Formula; Space group; System; Theory; Remark; Result
the aqueous cleavage of the Si-N bond of Si(NH2)3-NHCH3 (a cluster model of SiCN) by F⁻; -; 3 further explicit waters, etchant at 1 mol/L, associative path; PBE0-D3(BJ)/SMD//B3LYP-D4; "this method missed its lab check; the change with temperature is unreliable; ωB97M-V's Si-N barriers are far below those from measured etch rates"; log10 of the reaction rate per bond in 1/s from the Eyring equation at 80 °C with 1 M etchant -0.1
SiF2(CH3)2* dissociation into SiF2CH3* and CH3* on Ru(0001); -; -; harmonic transition-state theory on optB88-vdW//rev-vdW-DF2; the same calculation in rev-vdW-DF2 missed its lab check on barriers; "lg(k_fwd/s⁻¹) at 200 °C 1.1; lg(k_fwd/s⁻¹) at 300 °C 2.8; lg(k_fwd/s⁻¹) at 400 °C 3.9; log10(k_rev/s⁻¹) at 300 °C, per site at unit coverages -2.0; log10 of the reaction probability per gas-surface collision at 300 °C -8.9"
Ge in the Mo Σ17 (530)[001] symmetric tilt GB (bcc); -; substituting for Mo 3.0 Å from the boundary plane, one solute atom per 0.87 nm²; r2SCAN; this method missed its lab check; solute segregation energy, referenced to a substitutional site in bulk Mo (negative values favour segregation) -0.24 eV
Si(OH)3–OSi(OH)3 + H3O⁺(aq) (Si–O acid hydrolysis, SiO2 cluster model); -; 3 further explicit waters, etchant at 1 mol/L, an alternative to the lowest path found, associative path; LC-ωPBE-D3(BJ)/SMD//B3LYP-D4; "this method missed its lab check; probably too high, as the hydronium must stay beside the bond"; overall free-energy barrier ΔG‡ (25 °C, largest climb from the reactants or any earlier minimum) 92.2 kJ mol⁻¹
molybdenum iridium boride (Mo2IrB2); Pnnm; r2SCAN structure, axes c < a < b; LAK; -; "areal ballistic conductance for transport normal to the (001) plane 0.473 ×10¹⁵ S/m²; areal ballistic conductance for transport normal to the (100) plane 0.423 ×10¹⁵ S/m²; areal ballistic conductance for transport normal to the (010) plane 0.574 ×10¹⁵ S/m²; areal ballistic conductance for transport normal to the (110) plane 0.513 ×10¹⁵ S/m²; areal ballistic conductance for transport normal to the (101) plane 0.465 ×10¹⁵ S/m²; areal ballistic conductance for transport normal to the (011) plane 0.492 ×10¹⁵ S/m²"
amorphous In-Zn oxide (In:Zn = 5:1); -; "O atom (bonded to 3 In and 1 Zn; 3.75 Å from the defect) at interstitial H (charge -1; as a hydroxyl; nearest metals In at 2.7 Å, In at 2.8 Å, In at 2.8 Å, In at 2.8 Å and In at 2.9 Å)"; r2SCAN; "not checked against measurements; a learned potential made the glass; metals trap two of the electrons, and in HSE06 such forms are almost never as stable as charge +1; includes a lasting rearrangement of the glass; without the cell's charged background, about 0.2 eV higher per unit of positive charge; with the core hole its sign may differ"; "initial-state ΔBE(O 1s) vs. the O mean in the defect-free film 0.07 eV; initial-state chemical shift of the O 1s XPS binding energy from the same atom's defect-free value -0.04 eV"
bare ruthenium(0001) versus amorphous SiO2, OH coverage 4.1 nm⁻²; -; "initial uptake of RuO4 after the inhibitor butylphosphonic acid (100 Pa; a layer with a one-molecule gap in each cell wherever it stays), precursor at 10 Pa"; transition-state theory on optB88-vdW//r²SCAN+rVV10 (no better than guessing on published processes); "r2SCAN+rVV10 missed its lab check on sticking probabilities; first steps on ideal surfaces, not a film's selectivity; one patch of a glass that a learned potential made; the slab has a lower form; this approach missed its lab check on selectivity; uptake on Ru(0001) is rough"; "log10[uptake rate on Ru(0001) / uptake rate on SiO2] at 150 °C 7.7; log10[uptake rate on Ru(0001) / uptake rate on SiO2] at 250 °C 6.9"
the gas-phase dissociation Ta(SiMe3)Cl4⁻ → TaCl4 + SiMe3⁻; -; -; ωB97M-V//ωB97X-D3(BJ); not checked against measurements; reaction energy for dissociation at 0 K 3.51 eV
neutral Mg atom interacting with a neutral K atom in vacuum; -; lowest electronic state found, classical scattering by the repulsive part of the potential, by centre-of-mass energy; scalar-relativistic LDA; not checked against measurements; "cross section for momentum transfer at an energy of 100 eV 3.17 Å²; cross section for momentum transfer at an energy of 300 eV 1.59 Å²; cross section for momentum transfer at an energy of 1000 eV 0.712 Å²; cross section for momentum transfer at an energy of 3000 eV 0.295 Å²"
perovskite KTaO3; -; (001) film at +2% biaxial strain, space group Amm2, pseudocubic axes a ≤ b, single domain at 0 K and fixed strain; r²SCAN+rVV10 with PBEsol's Born charges and ε∞; "this method missed its lab check; the cell is polar, so this may be a frozen ferroelectric's response; the soft mode is very sensitive to the pseudopotentials"; "relative permittivity normal to the film between −1 and +1 MV/cm 49.1; induced polarization along the film normal at E = 1 MV/cm 4.26 μC/cm²; capacitive energy density at 1 MV/cm (E ⊥ film plane) 2.11 J/cm³"
m-HfO2; -; C_O-Mg_Hf associate, charge -2, at a 3-fold site of O, C1 symmetry; HSE06 at r²SCAN's lattice; -; carbon–oxygen bond distance in the defect center 1.561 Å
ScF3(100) at its fivefold site; -; reaction Sc* + pyridine(g) → Sc(py)* (py = pyridine) at a top Sc atom (originally bonded to 5 F), 1.62 nm² cell; r²SCAN+rVV10; not checked against measurements; energy change on ligand uptake -1.84 eV